- N_O-H complex near the amorphous Al<sub>2</sub>O<sub>3</sub>/bixbyite In<sub>2</sub>O<sub>3</sub>(001) interface, distance to interface 1: 7.2 Å, bixbyite In<sub>2</sub>O<sub>3</sub> side: DFT-HSE06 (remark: one site in one model; includes a wider rearrangement of the stack; the passivant doesn't stay bonded at the defect; an unsure charge correction; not checked against measurements) binding energy (positive if bound) relative to interstitial H 7.3 Å into the bixbyite In2O3 (Fermi level at the VBM of bixbyite In2O3) -0.01 eV